DFT results

Compound  Space group  Case  Theory  Result
HgGeSb2  R3m  Si substituting for Sb (next to 3 Ge and 1 Hg), 7.14% Si  LDA  density of states within about 0.4 eV of the Fermi level 0.325 states/eV per atom
Na4Mg4Sb3P  Cm  -  r2SCAN  formation energy -0.5 eV per atom
In3PAsSb  Imm2  (1 0 0)-oriented surface, 4.3 Å film  LDA  surface energy 0.5 J/m²
CoFe  Cmmm  (1 0 0)-oriented surface, 8.4 Å film  PBE+rVV10L  work function 4.2 eV
dipotassium triselenide  Cmc2_1  -  PBE  calculated band gap 0.7 eV
Cu3AgBr4  P-43m  -  PBE  volume 25 Å³ per atom
Ga4AlPAs4  Imm2  (100) surface, 6.0 Å film  r2SCAN  calculated band gap 0.6 eV
Na3LiS4  P-6m2  (11-20)-oriented surface, 8.6 Å film  PET-OMAD-S (machine-learned potential)  surface energy 0.4 J/m²